Simulation summary

compound  case  theory  remark  mean polar displacement of Hf along a [Å]  mean polar displacement of Hf along b [Å]  mean polar displacement of Hf along c [Å]  ionic polarization from formal charges [μC/cm²]
perovskite-phase SrHfO3 with Sr and O vacancies (1 and 1, respectively, per 8 formula units)  configuration: lowest-energy found, stress: none, space group: Pm, axes: pseudocubic (a ≤ b ≤ c)  DFT-PBEsol  not checked against measurements; includes local shifts around the defects  0.017  0.029  0.000  5.7
SrHfO3 perovskite with 1 Ca on Hf sites and 1 oxygen vacancy per 8 f.u.  most favorable arrangement found, cell and ions relaxed, space group P1, referred to pseudo-cubic axes a ≤ b ≤ c  r2SCAN+rVV10  not checked against measurements; includes local shifts around the defects  0.033  0.007  0.008  4.9
SrHfO3 (perovskite, 8 f.u. cell, 4 Ba in place of Sr)  Pmm2 (No. 25), one unstressed SQS cell, pseudocubic setting with a ≤ b ≤ c  DFT-PBEsol  not checked against measurements; includes local shifts around the defects  0.000  0.000  0.002  0.3
perovskite SrHfO3 supercell of 8 formula units with 1 Hf replaced by Ga and 1 H added interstitially  most favorable arrangement found, cell and ions relaxed, space group P1, referred to pseudo-cubic axes a ≤ b ≤ c  DFT-PBEsol  not checked against measurements; includes local shifts around the defects  0.001  0.003  0.017  1.6
perovskite SrHfO3 supercell of 8 formula units with 1 Hf replaced by Sc and 1 H added interstitially  most favorable arrangement found, cell and ions relaxed, space group P1, referred to pseudo-cubic axes a ≤ b ≤ c  r2SCAN+rVV10  not checked against measurements; includes local shifts around the defects  0.006  0.003  0.017  1.8
perovskite SrHfO3 supercell of 8 formula units with 1 Hf replaced by Al and 1 H added interstitially  most favorable arrangement found, cell and ions relaxed, space group P1, referred to pseudo-cubic axes a ≤ b ≤ c  r2SCAN+rVV10  not checked against measurements; includes local shifts around the defects  0.008  0.002  0.004  2.2
perovskite SrHfO3 with 1 Mg for Hf and 1 O vacancy in 8 formula units  lowest arrangement found, stress-free, space group P1, pseudocubic axes a ≤ b ≤ c  DFT-PBEsol  not checked against measurements; includes local shifts around the defects  0.013  0.037  0.007  4.5
SrHfO3 perovskite with 2 Sc on Hf sites and 1 oxygen vacancy per 8 f.u.  configuration: lowest-energy found, stress: none, space group: Pm, axes: pseudocubic (a ≤ b ≤ c)  DFT-PBEsol  not checked against measurements; includes local shifts around the defects  0.000  0.021  0.017  2.3
(Sc, F) co-substituted perovskite SrHfO3 (1 Sc on Hf sites and 1 F on O sites per 8 formula units)  most favorable arrangement found, cell and ions relaxed, space group P1, referred to pseudo-cubic axes a ≤ b ≤ c  DFT-PBEsol  not checked against measurements; includes local shifts around the defects  0.001  0.020  0.004  1.5
perovskite-phase SrHfO3 with 2 yttrium substituted for strontium and 1 strontium vacancy for every 8 formula units  configuration: lowest-energy found, stress: none, space group: Pm, axes: pseudocubic (a ≤ b ≤ c)  r2SCAN+rVV10  not checked against measurements; includes local shifts around the defects  0.032  0.000  0.035  11.9
SrHfO3 perovskite with 2 Ga on Hf sites and 1 oxygen vacancy per 8 f.u.  lowest arrangement found, stress-free, space group Amm2, pseudocubic axes a ≤ b ≤ c  r2SCAN+rVV10  not checked against measurements; includes local shifts around the defects  0.007  0.007  0.000  0.9